Calculated properties

HSE06 on r2SCAN geometries run on InGaZnO₄ in a low-density amorphous state at 4.75 g/cm³, O atom (bonded to 1 In and 2 Ga at 1.84 to 2.14 Å), pristine, quenched model 3 (remark: such values missed their lab check; a learned potential made the glass) finished: quadrupole coupling C_Q of ¹⁷O = 4.56 MHz